Calculated properties

[PBEsol] SiGe (space group Iba2): volume = 19.4 Å³/atom
[PBE] LiBeAs (space group P4/nmm), +2% uniaxial strain along [100]: electron effective mass = 0.32 m_e
[PBE0@PBE] Zr₂As₃PS₁₂ (space group Pm): calculated band gap = 2.59 eV
[rSCAN] Ba₂RuNbO₆ (space group P4/mmm): density of states within about 0.2 eV of the Fermi level = 0.198 states/eV per atom, spin polarisation near the Fermi level = -71.16 %, largest spin moment on one atom = 0.875 μB